| Compound | Space group | Case | Method | Remark | Result | measured |
|---|---|---|---|---|---|---|
| Sn3Ge2C | #156 | - | PET-OMat-S (machine-learned potential) | - | elastic constant C11 69.76 GPa; elastic constant C12 39.98 GPa; elastic constant C13 17.42 GPa; elastic constant C33 68.81 GPa; elastic constant C44 -2.76 GPa | - |
| L12 Fe3Ga | Pm-3m | -1.6% uniaxial strain along [001] | PET-OMat-S (machine-learned potential) | - | lowest optical phonon at the zone centre (negative if imaginary) 178.9 cm⁻¹ | - |
| TaPtS2Se2 | #12 | - | MS2 | doubtful: it includes the strain energy of another functional's geometry | formation energy -0.53 eV/atom | - |
| CoFe | Cmmm | +1% uniaxial strain along [001], other dimensions held | PBE | - | density of states within about 0.2 eV of the Fermi level 0.859 states/eV per atom; mean Fermi velocity 3.615 10⁵ m/s; spin polarisation near the Fermi level -61.18 %; largest spin moment on one atom 2.541 μB | unstrained CoFe (Pm-3m): ordered moment = 2.9 μB (for Fe) |
| MnCoSb4 | P2/m | - | MACE-MPA-0 (machine-learned potential) | - | lowest optical phonon at the zone centre (negative if imaginary) 91.66 cm⁻¹ | - |
| TaNbO5 | #31 | - | RPBE | doubtful: it includes the strain energy of another functional's geometry | formation energy -2.59 eV/atom | - |
| cubic Mn3Ga | #225 | - | PET-OMat-S (machine-learned potential) | not the ground state | volume 12.1 Å³/atom | - |
| ordered Ga0.5Al0.5As0.5Sb0.5 | #156 | +2% (0001) biaxial strain, out-of-plane dimension fixed | PBE+D3(BJ) | doubtful: the gap is so narrow that the bands may be crossed or inverted | calculated smallest direct gap 0.134 eV | - |